DFT results

Formula  Space group  Case  Functional  Remark  Surface energy [J/m2]
Rh₆Zn₅B (001) surface  Immm  12.2 Å slab  PET-OMat-S (machine-learned potential)  -  1.42
Sr₂Zr₃O₈ (110) surface  C2/m  11.2 Å slab  MACE-MPA-0+D3(BJ) (machine-learned potential)  -  1.12
Cd₂OS (110) surface  Cmc2₁  7.0 Å slab  AM05  doubtful: it includes the strain energy of another functional's geometry  0.39
BaAg (010) surface  Pnma  7.3 Å slab  LDA  doubtful: it includes the strain energy of another functional's geometry  0.59
Ni₃InAl₂ (110) surface  P4/mmm  4.1 Å slab  PET-OMat-S (machine-learned potential)  -  1.31
Y₃Si (010) surface  Pnma  9.0 Å slab  SevenNet-l3i5 (machine-learned potential)  -  0.69
TiPd₂In (10-10) surface  P6₃/mmc  11.4 Å slab  optPBE-vdW  doubtful: it includes the strain energy of another functional's geometry  1.59
Zr₃PtCu₂Al₃ (10-10) surface  P-62m  17.0 Å slab  MACE-MPA-0 (machine-learned potential)  -  1.89
Hf₃NbAl₂C₂ (11-20) surface  P3m1  6.4 Å slab  HSE06  doubtful: it includes the strain energy of another functional's geometry  2.48
CoCu2  Fm-3m  (111) surface, 9.4 Å film  PBEsol  -  1.21
CsMo₃Te₃ (0001) surface  P6₃/m  11.4 Å slab  MS-PBEl  doubtful: it includes the strain energy of another functional's geometry  0.59
Fe₂CoNi₃ (11-20) surface  P-3m1  7.4 Å slab  MEAM (force field)  -  2.11
Sc₂RuCo (110) surface  P4/mmm  11.1 Å slab  PBEsol  -  2.05
Mg₂ZnO₃ (110) surface  Cmc2₁  9.8 Å slab  PBEsol  -  1.26
CaIn₂Ir₄Sn₄ (001) surface  I-42m  9.6 Å slab  optB88-vdW  doubtful: it includes the strain energy of another functional's geometry  1.41
BeCN2  I-4m2  (100) surface, 8.9 Å film  PET-MAD-S 1.6 (machine-learned potential)  -  0.38
Au₂Cu₂Sn (100) surface  P4/mbm  3.5 Å slab  SG4  doubtful: it includes the strain energy of another functional's geometry  1.16
NbRu₃ (0001) surface  P6₃/mmc  4.3 Å slab  HSEsol  doubtful: it includes the strain energy of another functional's geometry  2.63
HgZnS2  R3m  (11-20) surface, 5.9 Å film  LDA  doubtful: it includes the strain energy of another functional's geometry  0.55
ordered Hg₀.₅Zn₀.₅O (10-10) surface  R-3m  5.5 Å slab  r2SCAN  -  0.64
BaVAsO₆ (11-20) surface  P312  5.0 Å slab  HISS  doubtful: it includes the strain energy of another functional's geometry  0.10
Fe₃GaAl (10-11) surface  R-3m  12.5 Å slab  r2SCAN  doubtful  1.80
SnBiSe₃ (010) surface  P2₁/m  8.1 Å slab  r2SCAN  -  0.21
La6Ag5Al  Cmmm  (010) surface, 8.0 Å film  BLYP  doubtful: it includes the strain energy of another functional's geometry  0.62